We ran r²SCAN+rVV10 on the reaction Ga-O + CH3OH → Ga-OCH3 + H-O of one molecule with one Ga-O bond in InGaZnO4 in the amorphous state (at one 1.86 Å bond picked as typical, with the attacked Ga bonded to 5 O, and the leaving O to 2 Ga, 1 In and 1 Zn at angles of 91°, 100° and 158° to the bond, in the product) (remark: a learned potential made the glass; other bonds change too; the attacked bond doesn't fully break) and found that its leaving-group distance d(Ga–O_lg) at the attacked Ga is 2.11 angstrom, its separation between the Ga under attack and the incoming molecule's O is 1.96 angstrom, its separation between the incoming molecule's O and the transferred H is 3.30 angstrom and its internuclear distance r from the migrating H to the leaving-group O is 0.97 angstrom.